Simulation summary

| Compound | Space group | Functional | Result |
|---|---|---|---|
| Mg2Ir5BeB2 | P4/mbm | r²SCAN | bare Drude plasma energy 5.31 eV; Q<sub>LSP</sub> (−ε′/ε″) at 633 nm 0.11; total solar absorptance of an opaque surface 40 %; visible transmittance T<sub>vis</sub> at a film thickness of 10 nm 39 %; absorptive part ε<sub>2</sub> of the interband dielectric function averaged from 800 to 2500 nm 24 |
| Mg<sub>7</sub>In<sub>2</sub> | P-31m, trigonal | r²SCAN | bare Drude plasma energy 6.66 eV; smallest eigenvalue of the unscreened plasma frequency tensor 6.20 eV; ħω of the lowest plasmon 11.17 eV; Q<sub>LSP</sub> (−ε′/ε″) at 633 nm 2.4; total solar absorptance of an opaque surface 11 %; visible transmittance T<sub>vis</sub> at a film thickness of 10 nm 19 % |
| La<sub>2</sub>Rh<sub>3</sub>AgGe<sub>4</sub> | P-4m2, tetragonal | r²SCAN | bare Drude plasma energy 3.98 eV; smallest eigenvalue of the unscreened plasma frequency tensor 2.63 eV; ħω of the lowest plasmon 14.96 eV; Q<sub>LSP</sub> (−ε′/ε″) at 633 nm 0.33; total solar absorptance of an opaque surface 40 %; visible transmittance T<sub>vis</sub> at a film thickness of 10 nm 40 % |
| MnCo<sub>5</sub> | P-62m, hexagonal | r²SCAN | bare Drude plasma energy 6.11 eV; smallest eigenvalue of the unscreened plasma frequency tensor 5.89 eV; Q<sub>LSP</sub> (−ε′/ε″) at 633 nm 0.30; total solar absorptance of an opaque surface 32 %; visible transmittance T<sub>vis</sub> at a film thickness of 10 nm 16 %; absorptive part ε<sub>2</sub> of the interband dielectric function averaged from 800 to 2500 nm 38 |
| B19 MoIr | - | r²SCAN | bare Drude plasma energy 6.99 eV; smallest eigenvalue of the unscreened plasma frequency tensor 6.57 eV; total solar absorptance of an opaque surface 38 %; visible transmittance T<sub>vis</sub> at a film thickness of 10 nm 12 %; hyperbolic window width 0.00 eV; absorptive part ε<sub>2</sub> of the interband dielectric function averaged from 800 to 2500 nm 25 |
| CaZn9Al2 | I41/amd | r²SCAN | bare Drude plasma energy 4.49 eV; smallest eigenvalue of the unscreened plasma frequency tensor 3.99 eV; ħω of the lowest plasmon 12.85 eV; Q<sub>LSP</sub> (−ε′/ε″) at 633 nm 0.50; total solar absorptance of an opaque surface 26 %; visible transmittance T<sub>vis</sub> at a film thickness of 10 nm 10 % |
| La<sub>4</sub>Ga<sub>3</sub> | R-3m, rhombohedral | r²SCAN | bare Drude plasma energy 2.54 eV; smallest eigenvalue of the unscreened plasma frequency tensor 2.43 eV; ħω of the lowest plasmon 11.72 eV; Q<sub>LSP</sub> (−ε′/ε″) at 633 nm 0.17; total solar absorptance of an opaque surface 40 %; visible transmittance T<sub>vis</sub> at a film thickness of 10 nm 23 % |
| VNi<sub>12</sub>Ge<sub>3</sub> | P4/mmm, tetragonal | r²SCAN | bare Drude plasma energy 1.98 eV; smallest eigenvalue of the unscreened plasma frequency tensor 1.33 eV; ħω of the lowest plasmon 17.68 eV; Q<sub>LSP</sub> (−ε′/ε″) at 633 nm 0.44; total solar absorptance of an opaque surface 34 %; visible transmittance T<sub>vis</sub> at a film thickness of 10 nm 16 % |
| Ti5NbRu4 | P4/mmm | r²SCAN | bare Drude plasma energy 4.17 eV; smallest eigenvalue of the unscreened plasma frequency tensor 3.16 eV; ħω of the lowest plasmon 10.75 eV; total solar absorptance of an opaque surface 41 %; visible transmittance T<sub>vis</sub> at a film thickness of 10 nm 12 %; hyperbolic window width 0.00 eV |
| Sc<sub>2</sub>WAl<sub>3</sub> | P6<sub>3</sub>/mmc, hexagonal | r²SCAN | bare Drude plasma energy 2.98 eV; smallest eigenvalue of the unscreened plasma frequency tensor 2.50 eV; ħω of the lowest plasmon 16.11 eV; total solar absorptance of an opaque surface 44 %; visible transmittance T<sub>vis</sub> at a film thickness of 10 nm 21 %; hyperbolic window width 0.00 eV |
| Sc<sub>6</sub>MgAl<sub>5</sub> | Cmmm, orthorhombic | r²SCAN | bare Drude plasma energy 3.14 eV; smallest eigenvalue of the unscreened plasma frequency tensor 2.90 eV; ħω of the lowest plasmon 14.16 eV; Q<sub>LSP</sub> (−ε′/ε″) at 633 nm 0.08; total solar absorptance of an opaque surface 44 %; visible transmittance T<sub>vis</sub> at a film thickness of 10 nm 19 % |
| La<sub>8</sub>Ag<sub>2</sub>Al | C2/m, monoclinic | r²SCAN | bare Drude plasma energy 2.48 eV; smallest eigenvalue of the unscreened plasma frequency tensor 2.26 eV; ħω of the lowest plasmon 10.83 eV; Q<sub>LSP</sub> (−ε′/ε″) at 633 nm 0.53; total solar absorptance of an opaque surface 33 %; visible transmittance T<sub>vis</sub> at a film thickness of 10 nm 23 % |